Relaxed structures from a DFT study of vanadium (V, which isn't a vacancy) on Al's site in ScAl7N8 (Cm)

They can include metastable forms and reference structures, such as a clean host or a free molecule. Learned potentials proposed many of the starting structures, and made any amorphous part.

A periodic cell (Al27N32Sc4V, charge +2), relaxed in r2SCAN with forces of up to 0.14 eV/Å left:
64
Lattice="-5.0116 6.3218 5.4805 5.0116 6.3218 -5.4805 -5.0257 6.3218 -5.484" pbc="T T T"
Al 0.026 10.993 -8.25
N -0.642 9.477 -7.421
Al -2.508 9.433 -7.294
V -2.462 12.645 -7.313
N -0.606 12.645 -7.313
N -2.913 12.645 -5.552
Al 0.017 6.323 -5.462
N 1.972 6.323 -5.47
Al -5 9.486 -5.463
N -3.047 9.477 -5.466
Sc -0.001 9.479 -5.485
N 2.067 9.481 -5.482
Al -4.999 15.803 -5.462
N -3.046 15.812 -5.467
Al 2.564 7.908 -4.595
N -0.58 7.811 -4.486
Al -2.47 7.878 -4.539
N -5.612 7.993 -4.507
N -5.604 10.976 -4.501
Al -2.459 11.019 -4.516
N -0.6 11.153 -4.5
N -5.603 14.313 -4.5
Al -2.459 14.271 -4.516
N -5.612 17.296 -4.506
Al -4.985 7.975 -2.771
N -3.094 4.734 -2.723
Al -0.026 4.76 -2.729
N 1.962 4.797 -2.695
N 1.962 7.849 -2.695
N -3.094 7.912 -2.722
Al -0.027 7.885 -2.729
Al -4.994 11.057 -2.737
N -3.085 11.052 -2.735
Al 0.024 11.084 -2.734
Al -4.995 14.232 -2.736
N -3.085 14.236 -2.734
N -0.634 6.323 -1.927
N -5.652 9.49 -1.94
Al -2.511 12.644 -1.85
N -0.63 12.645 -1.943
Al -2.443 3.161 -1.828
N -0.518 3.168 -1.831
Al -2.523 6.323 -1.838
Al -7.518 9.535 -1.814
Al -2.442 9.485 -1.827
N -0.517 9.477 -1.83
Al -7.454 12.645 -1.834
N -5.542 12.644 -1.827
N -3.046 6.322 0.009
Sc -0.033 6.323 0.006
Sc -5.012 9.489 -0.003
N -2.944 9.486 0
Sc -10.021 12.644 -0.02
N -7.954 12.645 -0.008
Al -4.975 6.322 0.078
Al -2.464 4.724 0.942
Al -2.463 7.92 0.942
Al -7.482 11.089 0.941
Al -2.448 11.06 0.886
N -5.611 7.813 0.98
N -5.592 11.157 0.995
N -3.08 4.753 2.747
Al -4.986 7.883 2.746
N -3.08 7.893 2.748

A periodic cell (Al27N32Sc4V, atomic moments summing to 1.8 μB), relaxed in r2SCAN with forces of up to 0.17 eV/Å left:
64
Lattice="-5.0116 6.3218 5.4805 5.0116 6.3218 -5.4805 -5.0257 6.3218 -5.484" pbc="T T T"
Al 0.029 11.039 -8.22
N -0.637 9.483 -7.423
Al -2.519 9.46 -7.328
V -2.486 12.644 -7.325
N -0.458 12.645 -7.298
Al 0.024 6.323 -5.458
N 1.979 6.323 -5.466
Sc 5 6.323 -5.482
Al -4.993 9.486 -5.459
N -3.04 9.485 -5.47
Sc -0.012 9.486 -5.486
N 2.06 9.498 -5.495
Al -4.993 15.803 -5.458
N -3.041 15.804 -5.471
N -2.978 12.646 -5.402
Al 2.548 7.934 -4.563
N -0.601 7.811 -4.507
Al -2.478 7.886 -4.548
N -5.609 7.999 -4.498
N -5.611 10.967 -4.493
Al -2.47 11.066 -4.518
N -0.588 11.154 -4.488
Al -2.469 14.224 -4.517
N -5.611 14.322 -4.492
N -5.609 17.29 -4.497
Al 0.009 4.742 -2.75
N 1.904 4.672 -2.779
Al 0.009 7.903 -2.75
N 1.904 7.973 -2.779
N -3.071 4.729 -2.733
Al -4.982 7.928 -2.74
N -3.071 7.919 -2.733
Al -4.99 11.046 -2.736
N -3.084 11.045 -2.714
Al 0.029 11.085 -2.731
Al -4.989 14.244 -2.736
N -3.083 14.244 -2.714
N -0.603 6.323 -1.947
N -5.648 9.485 -1.942
N -0.633 12.645 -1.938
Al -2.442 3.165 -1.829
N -0.53 3.156 -1.823
Al -2.504 6.323 -1.846
Al -7.53 9.508 -1.848
Al -2.441 9.481 -1.827
N -0.529 9.489 -1.822
Al -7.456 12.645 -1.827
N -5.54 12.645 -1.828
Al -2.515 12.644 -1.843
Al -4.978 6.322 0.038
N -3.022 6.322 0.014
Sc -0.017 6.322 0.011
Sc -5.024 9.482 -0.005
N -2.952 9.469 -0.014
N -7.977 12.644 -0.008
Al -2.466 4.73 0.944
Al -2.465 7.914 0.943
Al -2.464 11.034 0.917
Al -7.49 11.08 0.933
N -5.599 7.813 0.992
N -5.613 11.157 0.973
Al -4.982 7.882 2.749
N -3.076 4.771 2.755
N -3.075 7.875 2.754

A periodic cell (Al27N32Sc4V, charge -2, atomic moments summing to 3.1 μB), relaxed in r2SCAN with forces of up to 0.18 eV/Å left:
64
Lattice="-5.0116 6.3218 5.4805 5.0116 6.3218 -5.4805 -5.0257 6.3218 -5.484" pbc="T T T"
Al -0.003 11.057 -8.21
N -0.636 9.475 -7.423
Al -2.52 9.481 -7.345
N -0.364 12.643 -7.282
V -2.643 12.657 -7.178
Al 0.033 6.324 -5.465
N 1.985 6.324 -5.482
Sc 4.994 6.321 -5.474
Al -4.983 9.498 -5.464
N -3.033 9.488 -5.47
Sc 0.006 9.48 -5.485
N 2.073 9.518 -5.512
Al -4.982 15.789 -5.464
N -3.031 15.802 -5.471
N -2.941 12.644 -5.181
Al -2.479 7.889 -4.552
Al 2.549 7.941 -4.558
N -0.611 7.805 -4.527
N -5.602 8.005 -4.511
N -5.594 10.976 -4.505
Al -2.448 11.056 -4.475
N -0.56 11.137 -4.469
Al -2.447 14.232 -4.475
N -5.595 14.313 -4.503
N -5.601 17.281 -4.51
N 1.871 4.579 -2.863
N 1.865 8.081 -2.872
N -3.098 4.703 -2.763
N -3.1 7.942 -2.761
Al -4.98 11.044 -2.754
Al -4.98 14.244 -2.75
Al 0.027 4.779 -2.749
Al -5.016 7.908 -2.73
Al 0.027 7.863 -2.746
N -3.077 11.024 -2.677
Al 0.049 11.073 -2.72
N -3.077 14.265 -2.676
N -0.76 6.318 -2.017
Al -2.613 6.322 -1.86
Al -7.532 9.489 -1.869
N -5.648 9.492 -1.944
Al -2.51 12.644 -1.851
N -0.625 12.644 -1.938
Al -2.434 3.189 -1.83
N -0.528 3.16 -1.822
Al -2.437 9.457 -1.827
N -0.531 9.484 -1.819
Al -7.447 12.647 -1.826
N -5.532 12.643 -1.836
Sc 0.043 6.324 -0.098
Al -4.991 6.321 0.035
N -3.028 6.322 0.035
Sc -5.008 9.482 -0.009
N -2.941 9.451 -0.027
N -7.984 12.645 -0.014
Al -2.445 4.739 0.943
Al -2.447 7.905 0.942
Al -2.462 11.03 0.924
Al -7.489 11.079 0.927
N -5.57 7.827 1.011
N -5.618 11.16 0.951
N -3.061 4.788 2.761
Al -4.963 7.892 2.761
N -3.061 7.865 2.761

A periodic cell (Al27N32Sc4V, charge -4, atomic moments summing to 2.8 μB), relaxed in r2SCAN with forces of up to 0.12 eV/Å left:
64
Lattice="-5.0116 6.3218 5.4805 5.0116 6.3218 -5.4805 -5.0257 6.3218 -5.484" pbc="T T T"
Al -0.047 11.023 -8.223
N -0.617 9.444 -7.392
Al -2.499 9.478 -7.33
V -2.746 12.646 -7.314
N -0.273 12.645 -7.293
N -2.95 6.323 -5.478
Al -4.963 9.535 -5.487
N -3.012 9.454 -5.459
N 2.08 9.537 -5.539
Al -4.962 15.755 -5.487
N -3.012 15.835 -5.459
Al 0.058 6.323 -5.426
Sc 0.017 9.459 -5.448
Al -0.045 12.644 -5.423
N -2.933 12.644 -5.196
Al 2.577 7.957 -4.602
N -0.579 7.789 -4.477
Al -2.451 7.876 -4.511
N -5.583 8.019 -4.547
N -5.604 10.975 -4.486
Al -2.464 11.062 -4.52
N -0.572 11.122 -4.46
Al -2.464 14.227 -4.521
N -5.604 14.314 -4.486
N -5.583 17.27 -4.546
N 1.949 4.481 -2.935
N 1.948 8.165 -2.936
N -3.165 4.668 -2.779
N -3.165 7.978 -2.778
Al -4.965 11.055 -2.752
Al -4.965 14.234 -2.752
Al -5.059 7.945 -2.743
N -3.064 11.021 -2.691
Al 0.056 11.053 -2.718
N -3.064 14.268 -2.692
Al 0.105 4.93 -2.648
Al 0.105 7.716 -2.648
N -1.048 6.323 -1.969
Al -2.421 3.208 -1.852
Al -2.421 9.438 -1.852
N -5.629 9.523 -1.911
Al -2.495 12.645 -1.885
N -0.609 12.645 -1.947
N -0.518 3.171 -1.83
Al -2.841 6.323 -1.824
Al -7.511 9.489 -1.849
N -0.519 9.474 -1.83
Al -7.433 12.645 -1.81
N -5.517 12.645 -1.813
Sc 0.011 6.323 -0.187
N -2.932 9.431 -0.058
Sc -4.995 9.508 0.033
Sc -10.033 12.644 -0.006
N -3.002 12.645 -0.036
N -3.117 6.323 0.11
Al -2.434 11.01 0.879
Al -2.451 4.746 0.953
N -5.584 7.845 1.021
Al -2.451 7.899 0.953
Al -7.463 11.092 0.97
N -5.591 11.179 1.003
N -3.054 4.793 2.786
Al -4.955 7.914 2.763
N -3.054 7.853 2.786

A periodic cell (Al27N32Sc4V, charge -3, atomic moments summing to 3.5 μB), relaxed in r2SCAN with forces of up to 0.22 eV/Å left:
64
Lattice="-5.0116 6.3218 5.4805 5.0116 6.3218 -5.4805 -5.0257 6.3218 -5.484" pbc="T T T"
Al -0.003 11.045 -8.205
N -0.63 9.467 -7.409
Al -2.519 9.507 -7.331
N -0.312 12.626 -7.281
Al -2.502 15.747 -7.319
V -2.569 12.885 -7.194
Al 0.032 6.322 -5.465
Sc 4.985 6.304 -5.463
Al -4.984 9.504 -5.465
N -3.037 9.469 -5.463
Sc 0.024 9.461 -5.471
N 2.087 9.529 -5.549
Al -4.986 15.781 -5.464
N -3.053 15.854 -5.447
N -2.974 12.577 -5.145
Al 2.563 7.944 -4.603
Al -2.446 14.209 -4.576
N -0.624 7.791 -4.514
Al -2.486 7.883 -4.54
N -5.59 8.006 -4.52
N -5.594 10.984 -4.516
Al -2.442 11.023 -4.475
N -0.55 11.118 -4.462
N -5.612 14.315 -4.491
N -5.624 17.268 -4.498
N 1.824 8.17 -2.984
N 1.856 4.592 -2.827
N -3.099 4.7 -2.765
Al 0.025 4.77 -2.756
Al -4.968 11.061 -2.769
Al -4.97 14.246 -2.753
Al -5.029 7.907 -2.723
N -3.103 7.939 -2.749
Al 0.029 7.854 -2.718
N -3.07 11.015 -2.668
Al 0.062 11.057 -2.711
N -3.067 14.258 -2.719
N -0.774 6.292 -2.021
N -5.622 9.52 -1.968
Al -2.431 3.177 -1.862
Al -2.503 12.644 -1.875
N -0.616 12.633 -1.931
N -0.528 3.153 -1.821
Al -2.628 6.311 -1.847
Al -2.45 9.456 -1.809
N -0.552 9.487 -1.81
Al -7.447 12.639 -1.82
N -5.529 12.65 -1.836
Sc 0.067 6.358 -0.11
Al -4.998 6.31 0.039
Sc -5.043 9.458 -0.02
N -2.965 9.454 -0.009
N -7.991 12.65 -0.009
N -3.03 12.643 -0.023
N -3.032 6.321 0.053
Al -2.441 4.733 0.949
Al -7.49 11.093 0.935
N -5.618 11.155 0.942
N -5.562 7.806 1.033
Al -2.459 7.908 0.957
Al -2.484 11.041 0.958
N -3.048 4.771 2.778
Al -4.956 7.886 2.772
N -3.055 7.866 2.781

A periodic cell (Al27N32Sc4V, charge -1, atomic moments summing to 2.5 μB), relaxed in r2SCAN with forces of up to 0.25 eV/Å left:
64
Lattice="-5.0116 6.3218 5.4805 5.0116 6.3218 -5.4805 -5.0257 6.3218 -5.484" pbc="T T T"
Al 0.019 11.044 -8.214
N -0.641 9.477 -7.427
Al -2.525 9.466 -7.338
V -2.538 12.643 -7.259
N -0.387 12.645 -7.288
Al 0.026 6.323 -5.465
N 1.983 6.323 -5.467
Sc 4.993 6.323 -5.475
Al -4.99 9.496 -5.46
N -3.037 9.489 -5.469
Sc -0.004 9.485 -5.489
N 2.067 9.509 -5.497
Al -4.989 15.794 -5.459
N -3.036 15.8 -5.47
N -2.934 12.644 -5.282
Al -2.478 7.889 -4.551
Al 2.542 7.943 -4.556
N -0.606 7.81 -4.524
N -5.61 8.005 -4.501
N -5.596 10.984 -4.508
Al -2.458 11.06 -4.486
N -0.573 11.142 -4.475
Al -2.458 14.229 -4.487
N -5.596 14.305 -4.508
N -5.61 17.285 -4.501
N 1.875 4.627 -2.814
N -3.085 4.71 -2.75
Al 0.009 4.767 -2.753
Al 0.009 7.878 -2.752
N 1.876 8.018 -2.814
Al -4.992 7.923 -2.734
N -3.085 7.937 -2.75
Al -4.986 11.049 -2.749
N -3.081 11.036 -2.689
Al 0.04 11.078 -2.725
Al -4.986 14.24 -2.749
N -3.081 14.254 -2.689
N -0.713 6.323 -1.996
Al -2.572 6.323 -1.852
Al -7.536 9.501 -1.858
N -5.652 9.491 -1.947
N -0.629 12.645 -1.936
Al -2.438 3.177 -1.824
N -0.531 3.159 -1.819
Al -2.437 9.469 -1.824
N -0.53 9.486 -1.819
Al -7.453 12.645 -1.827
N -5.539 12.645 -1.833
Al -2.513 12.645 -1.84
Sc 0.053 6.323 -0.077
Al -4.986 6.323 0.043
N -3.032 6.323 0.026
Sc -5.016 9.482 -0.009
N -2.944 9.458 -0.016
N -7.985 12.645 -0.011
Al -2.45 4.744 0.939
Al -2.45 7.902 0.939
Al -2.47 11.025 0.925
Al -7.49 11.079 0.929
N -5.585 7.825 1.005
N -5.618 11.158 0.956
N -3.067 4.778 2.755
Al -4.972 7.89 2.756
N -3.067 7.867 2.755

A periodic cell (Al27N32Sc4V, charge +1, atomic moments summing to 0.9 μB), relaxed in r2SCAN with forces of up to 0.13 eV/Å left:
64
Lattice="-5.0116 6.3218 5.4805 5.0116 6.3218 -5.4805 -5.0257 6.3218 -5.484" pbc="T T T"
Al 0.024 11.022 -8.227
N -0.645 9.482 -7.421
Al -2.519 9.459 -7.314
V -2.472 12.645 -7.303
N -0.535 12.646 -7.295
Al 0.02 6.324 -5.457
N 1.976 6.324 -5.473
Al -4.999 9.485 -5.459
N -3.046 9.482 -5.469
Sc -0.008 9.481 -5.484
N 2.063 9.488 -5.485
N -2.924 12.646 -5.486
Al -4.998 15.806 -5.458
N -3.045 15.809 -5.469
Al 2.554 7.919 -4.573
N -0.593 7.811 -4.492
Al -2.477 7.883 -4.542
N -5.611 7.996 -4.497
N -5.608 10.975 -4.496
Al -2.463 11.038 -4.519
N -0.594 11.153 -4.492
N -5.607 14.317 -4.496
Al -2.462 14.253 -4.518
N -5.611 17.295 -4.497
N -3.084 4.733 -2.726
Al -0.009 4.754 -2.733
N 1.925 4.755 -2.741
Al -4.986 7.948 -2.746
N -3.084 7.915 -2.725
Al -0.009 7.894 -2.734
N 1.926 7.893 -2.741
N -3.087 11.048 -2.727
Al -4.996 11.052 -2.734
Al 0.025 11.086 -2.731
Al -4.996 14.239 -2.733
N -3.087 14.243 -2.727
N -0.622 6.324 -1.927
N -5.655 9.487 -1.941
N -0.634 12.646 -1.94
Al -2.444 3.165 -1.826
N -0.527 3.161 -1.824
Al -2.515 6.324 -1.837
Al -7.529 9.511 -1.834
Al -2.443 9.483 -1.826
N -0.525 9.486 -1.824
Al -7.458 12.646 -1.83
N -5.544 12.645 -1.825
Al -2.516 12.646 -1.85
N -3.038 6.324 0.015
Sc -0.019 6.324 0.011
Sc -5.019 9.488 -0.003
N -2.948 9.481 -0.004
N -7.968 12.646 -0.008
Al -4.977 6.323 0.059
Al -2.466 4.729 0.943
Al -2.466 7.918 0.944
Al -7.489 11.086 0.938
Al -2.458 11.05 0.908
N -5.605 7.816 0.988
N -5.605 11.158 0.989
Al -4.986 7.884 2.749
N -3.079 4.758 2.752
N -3.079 7.89 2.752
Sc -5.011 6.323 5.474

A periodic cell (Al27N32Sc4V, charge +2), relaxed in r2SCAN with forces of up to 0.24 eV/Å left:
64
Lattice="-5.0116 6.3218 5.4805 5.0116 6.3218 -5.4805 -5.0257 6.3218 -5.484" pbc="T T T"
Al 0.019 11.055 -8.218
N -0.631 9.494 -7.411
Al -2.518 9.476 -7.324
Al -2.436 12.642 -7.305
N -0.523 12.642 -7.307
V 0.018 6.321 -5.467
N 1.875 6.321 -5.46
Al -4.992 9.482 -5.461
N -3.022 9.473 -5.464
Sc -0.018 9.493 -5.486
N 2.048 9.485 -5.488
N -2.963 12.642 -5.489
Al -4.993 15.803 -5.462
N -3.023 15.811 -5.463
N -0.564 7.725 -4.51
Al -2.523 7.885 -4.537
N -5.614 7.983 -4.507
Al 2.554 7.963 -4.514
N -5.61 10.967 -4.493
Al -2.47 11.082 -4.545
N -0.585 11.151 -4.494
Al -2.47 14.201 -4.545
N -5.61 14.318 -4.493
N -5.614 17.302 -4.507
Al -4.974 10.995 -2.753
Al -4.974 14.288 -2.754
N -3.076 4.726 -2.735
Al 0.05 4.762 -2.682
N 1.938 4.752 -2.725
Al -4.992 7.908 -2.737
N -3.075 7.914 -2.735
Al 0.05 7.877 -2.683
N 1.938 7.889 -2.725
N -3.084 11.046 -2.729
Al 0.026 11.082 -2.733
N -3.084 14.238 -2.729
N -0.635 6.32 -1.949
N -5.643 9.468 -1.93
Al -2.516 12.642 -1.892
N -0.645 12.641 -1.922
Al -2.441 3.161 -1.831
N -0.522 3.163 -1.833
Al -2.521 6.32 -1.841
Al -7.53 9.486 -1.843
Al -2.442 9.479 -1.831
N -0.523 9.477 -1.834
Al -7.496 12.642 -1.834
N -5.528 12.642 -1.781
Al -4.979 6.32 0.024
N -3.028 6.321 0.011
Sc -0.01 6.321 0.002
Sc -5.031 9.468 -0.004
N -2.965 9.478 -0.007
Sc -10.016 12.643 -0.01
N -7.944 12.642 -0.004
Al -2.47 4.734 0.943
Al -2.47 7.908 0.942
Al -7.536 11.077 0.944
N -5.597 7.809 0.988
Al -2.458 11.001 0.965
N -5.575 11.237 0.97
Al -4.986 7.879 2.748
N -3.07 4.758 2.761
N -3.069 7.881 2.761

A periodic cell (Al27N32Sc4V, atomic moments summing to 1.8 μB), relaxed in r2SCAN:
64
Lattice="-5.0116 6.3218 5.4805 5.0116 6.3218 -5.4805 -5.0257 6.3218 -5.484" pbc="T T T"
Al 0.015 11.047 -8.209
N -0.638 9.478 -7.423
Al -2.52 9.477 -7.326
Al -2.447 12.642 -7.304
N -0.534 12.642 -7.3
V -0.068 6.321 -5.467
N 2.033 6.32 -5.468
Al -4.996 9.471 -5.461
N -3.045 9.483 -5.47
Sc -0.007 9.495 -5.484
N 2.063 9.475 -5.48
N -2.962 12.642 -5.482
Al -4.996 15.813 -5.46
N -3.045 15.801 -5.47
Al -2.489 7.908 -4.521
Al 2.554 7.906 -4.537
N -5.593 7.981 -4.495
N -5.613 10.953 -4.514
Al -2.473 11.077 -4.543
N -0.592 11.16 -4.497
Al -2.472 14.207 -4.542
N -5.613 14.331 -4.514
N -5.593 17.303 -4.494
N -0.617 7.882 -4.432
Al -4.985 11.028 -2.766
Al -4.985 14.256 -2.765
N -3.091 4.727 -2.713
Al 0.039 4.746 -2.7
N 1.944 4.754 -2.719
Al -4.997 7.915 -2.729
N -3.091 7.914 -2.713
Al 0.04 7.894 -2.7
N 1.944 7.887 -2.719
N -3.078 11.045 -2.732
Al 0.02 11.079 -2.738
N -3.079 14.239 -2.732
N -5.567 12.642 -1.952
N -0.624 6.32 -1.928
N -5.649 9.484 -1.943
Al -7.465 12.642 -1.865
N -0.623 12.642 -1.936
N -0.527 3.148 -1.815
Al -2.442 3.156 -1.823
Al -2.511 6.32 -1.837
Al -7.531 9.485 -1.846
Al -2.441 9.485 -1.823
N -0.527 9.492 -1.814
Al -2.514 12.642 -1.84
Al -4.983 6.32 0.025
N -3.031 6.321 0.019
Sc -0.01 6.32 0.01
Sc -5.019 9.467 -0.003
N -2.949 9.488 0.001
Sc -10.005 12.642 -0.012
N -7.898 12.642 -0.008
Al -2.466 4.72 0.94
Al -2.466 7.921 0.94
Al -2.458 11.056 0.943
N -5.603 7.801 0.983
Al -7.5 11.054 0.96
N -5.629 11.081 1.048
N -3.086 4.748 2.749
Al -4.991 7.883 2.743
N -3.086 7.892 2.749

A periodic cell (Al27N32Sc4V, charge -2, atomic moments summing to 3 μB), relaxed in r2SCAN with forces of up to 0.11 eV/Å left:
64
Lattice="-5.0116 6.3218 5.4805 5.0116 6.3218 -5.4805 -5.0257 6.3218 -5.484" pbc="T T T"
Al 0.016 11.045 -8.188
N -0.67 9.496 -7.432
Al -2.534 9.479 -7.327
Al -2.456 12.643 -7.309
N -0.547 12.642 -7.303
Al -2.532 15.805 -7.327
N 2.316 6.32 -5.468
Sc 0.002 9.343 -5.5
N -3.053 9.478 -5.476
N 2.094 9.479 -5.473
N -2.939 12.642 -5.48
N -3.054 15.806 -5.477
Al -4.988 9.475 -5.45
Sc -5.014 12.641 -5.417
Al -4.989 15.81 -5.449
Al -2.441 11.055 -4.56
Al -2.441 14.229 -4.56
Al -2.522 7.87 -4.519
Al 2.584 7.921 -4.535
N -5.564 8.011 -4.464
N -5.604 10.943 -4.501
N -0.568 11.119 -4.542
N -5.604 14.341 -4.501
N -5.565 17.274 -4.463
N -0.697 7.856 -4.359
N -3.062 11.039 -2.755
Al 0.021 11.063 -2.778
N -3.062 14.244 -2.755
N -3.103 4.73 -2.68
Al 0.007 4.759 -2.693
N 1.926 4.759 -2.723
Al -4.996 7.917 -2.708
N -3.103 7.911 -2.679
Al 0.006 7.881 -2.693
N 1.925 7.883 -2.724
Al -4.993 11.037 -2.715
Al -4.994 14.247 -2.714
N -5.657 12.642 -2.078
N -5.679 9.467 -1.953
N -0.603 12.642 -2.023
N -0.622 6.32 -1.858
Al -7.507 12.641 -1.856
Al -2.492 12.642 -1.863
N -0.526 3.137 -1.8
Al -2.438 3.151 -1.817
Al -2.507 6.321 -1.812
Al -2.436 9.49 -1.817
N -0.524 9.504 -1.799
V -4.893 12.643 -0.104
Al -4.99 6.32 0.026
N -3.035 6.32 0.035
N -2.918 9.482 0.007
Sc -5.01 9.619 -0.019
N -8.038 12.642 -0.021
Sc -0.128 12.642 -0.028
Al -2.458 4.718 0.944
N -5.579 7.842 0.94
Al -2.458 7.923 0.945
Al -2.428 11.04 0.946
Al -7.533 11.092 0.962
N -5.709 11.107 1.121
N -3.1 4.731 2.738
Al -4.991 7.9 2.704
N -3.1 7.907 2.738

A periodic cell (Al27N32Sc4V, charge -4, atomic moments summing to 2.9 μB), relaxed in r2SCAN with forces of up to 0.14 eV/Å left:
64
Lattice="-5.0116 6.3218 5.4805 5.0116 6.3218 -5.4805 -5.0257 6.3218 -5.484" pbc="T T T"
Al -0.047 11.021 -8.181
N -0.651 9.436 -7.409
Al -2.514 9.453 -7.301
Al -2.431 12.641 -7.293
N -0.537 12.653 -7.293
Sc 0.038 9.306 -5.492
Al -4.986 9.484 -5.472
N -3.065 9.466 -5.467
N 2.136 9.496 -5.486
Sc -4.982 12.622 -5.461
N -2.908 12.648 -5.46
N -3.162 15.772 -5.497
V 0.347 6.215 -5.311
Al -2.424 11.038 -4.571
N -0.548 11.102 -4.568
Al -2.43 14.263 -4.574
Al -2.57 7.829 -4.549
Al 2.592 7.938 -4.541
N -5.577 10.955 -4.491
N -5.577 14.275 -4.483
N -5.616 17.246 -4.455
N -0.759 7.849 -4.407
N -5.555 8.051 -4.439
Al 0.077 4.838 -2.875
Al 0.035 7.822 -2.777
N -3.049 11.023 -2.766
Al 0.05 11.043 -2.8
N -3.049 14.254 -2.764
N -3.179 4.72 -2.663
Al -5 7.942 -2.687
N -3.117 7.88 -2.706
N 1.963 7.893 -2.711
Al -4.986 11.058 -2.687
Al -4.98 14.197 -2.703
N 2.006 4.737 -2.608
N -0.573 12.628 -2.089
N -5.642 12.634 -1.986
N -0.629 6.31 -1.884
Al -2.407 9.437 -1.86
N -5.658 9.495 -1.901
N -0.505 9.471 -1.866
Al -2.455 12.646 -1.92
Al -2.408 3.175 -1.843
N -0.495 3.166 -1.839
Al -2.513 6.297 -1.835
Al -7.532 9.489 -1.813
Al -7.49 12.631 -1.813
N -2.782 9.368 -0.058
N -2.526 12.705 -0.072
Al -4.976 6.329 0.026
N -3.023 6.289 0.032
Al -0.072 9.456 0.014
Sc -4.911 9.711 0.04
N -8.164 12.643 -0.042
Sc -0.28 12.639 -0.035
Al -2.429 4.715 0.948
N -5.561 7.864 0.922
Al -2.424 7.875 0.941
Al -2.599 11.044 0.911
Al -7.715 11.074 0.93
N -5.952 11.075 1.088
N -3.074 4.725 2.736
Al -4.969 7.908 2.687
N -3.079 7.894 2.735

A periodic cell (Al27N32Sc4V, charge -3, atomic moments summing to 3.5 μB), relaxed in r2SCAN with forces of up to 0.18 eV/Å left:
64
Lattice="-5.0116 6.3218 5.4805 5.0116 6.3218 -5.4805 -5.0257 6.3218 -5.484" pbc="T T T"
Al 0.004 11.03 -8.184
N -0.667 9.476 -7.416
Al -2.533 9.47 -7.315
Al -2.454 12.642 -7.318
N -0.549 12.642 -7.305
Al -2.533 15.814 -7.315
Sc 0.025 9.316 -5.495
Al -5.009 9.493 -5.456
N -3.085 9.49 -5.483
N 2.127 9.504 -5.478
N -2.928 12.642 -5.484
Al -5.008 15.791 -5.456
N -3.084 15.794 -5.483
V 0.345 6.32 -5.398
Sc -5.004 12.642 -5.434
Al -2.44 11.046 -4.568
N -0.565 11.111 -4.554
Al -2.44 14.238 -4.568
Al -2.579 7.866 -4.536
Al 2.572 7.927 -4.536
N -5.566 8.041 -4.453
N -5.597 10.966 -4.486
N -5.597 14.318 -4.486
N -5.566 17.243 -4.453
N -0.776 7.879 -4.387
Al 0.016 4.8 -2.758
Al 0.016 7.84 -2.758
N -3.058 11.032 -2.763
Al 0.024 11.054 -2.785
N -3.057 14.253 -2.763
N -3.123 4.733 -2.676
N 1.943 4.744 -2.709
Al -5.008 7.932 -2.703
N -3.123 7.908 -2.675
N 1.943 7.897 -2.709
Al -4.995 11.069 -2.688
Al -4.996 14.215 -2.688
N -0.595 12.642 -2.061
N -5.681 12.642 -2.016
N -0.636 6.32 -1.865
N -5.678 9.486 -1.936
Al -2.485 12.642 -1.888
Al -2.429 3.165 -1.826
N -0.521 3.158 -1.82
Al -2.516 6.32 -1.817
Al -2.429 9.476 -1.826
N -0.521 9.483 -1.82
Al -7.513 12.642 -1.82
Al -4.991 6.32 0.025
N -3.037 6.32 0.037
N -2.884 9.459 0.003
Sc -4.986 9.647 -0.015
N -8.115 12.642 -0.016
N -2.518 12.642 -0.015
Sc -0.219 12.642 -0.029
N -5.576 7.852 0.926
Al -2.44 11.035 0.945
Al -7.59 11.096 0.944
Al -2.448 4.73 0.955
Al -2.448 7.91 0.955
N -5.787 11.083 1.093
N -3.102 4.732 2.741
Al -4.988 7.908 2.695
N -3.102 7.909 2.741

A periodic cell (Al27N32Sc4V, charge -1, atomic moments summing to 2.5 μB), relaxed in r2SCAN with forces of up to 0.31 eV/Å left:
64
Lattice="-5.0116 6.3218 5.4805 5.0116 6.3218 -5.4805 -5.0257 6.3218 -5.484" pbc="T T T"
Al 0.012 11.043 -8.202
N -0.645 9.476 -7.43
Al -2.52 9.473 -7.328
Al -2.452 12.643 -7.304
N -0.538 12.642 -7.301
N 2.122 6.325 -5.463
Al -4.992 9.466 -5.454
N -3.048 9.485 -5.475
Sc -0.001 9.477 -5.484
N 2.075 9.47 -5.475
Sc -5.031 12.641 -5.455
N -2.958 12.644 -5.481
Al -4.998 15.82 -5.462
N -3.057 15.798 -5.476
Al -2.485 7.911 -4.521
Al 2.565 7.899 -4.537
N -5.576 7.981 -4.487
N -5.609 10.943 -4.52
Al -2.467 11.073 -4.543
N -0.59 11.164 -4.509
Al -2.465 14.215 -4.543
N -5.613 14.342 -4.529
N -5.581 17.302 -4.484
N -0.636 7.926 -4.406
Al -4.994 11.042 -2.751
Al 0.017 11.078 -2.751
Al -4.994 14.247 -2.769
N -3.098 4.724 -2.696
Al 0.036 4.737 -2.683
N 1.944 4.752 -2.715
Al -4.996 7.917 -2.723
N -3.092 7.914 -2.705
Al 0.034 7.902 -2.702
N 1.941 7.888 -2.717
N -3.076 11.043 -2.736
N -3.077 14.243 -2.732
N -5.662 9.48 -1.96
N -5.6 12.65 -2.049
N -0.617 12.644 -1.961
N -0.619 6.323 -1.911
Al -7.459 12.642 -1.875
N -0.526 3.135 -1.798
Al -2.436 3.151 -1.816
Al -2.505 6.32 -1.833
Al -7.534 9.489 -1.847
Al -2.437 9.489 -1.821
N -0.525 9.502 -1.808
Al -2.515 12.641 -1.832
Al -4.982 6.327 0.024
N -3.028 6.319 0.021
Sc -5.011 9.513 -0.017
N -2.93 9.491 0.002
N -7.909 12.639 -0.008
V -5.099 12.605 0.028
Al -2.46 4.715 0.941
Al -2.464 7.926 0.938
Al -2.453 11.065 0.939
N -5.601 7.812 0.969
Al -7.509 11.046 0.967
N -5.667 11.016 1.11
N -3.095 4.743 2.742
Al -4.994 7.888 2.727
N -3.094 7.898 2.742
Sc -5.004 6.319 5.46
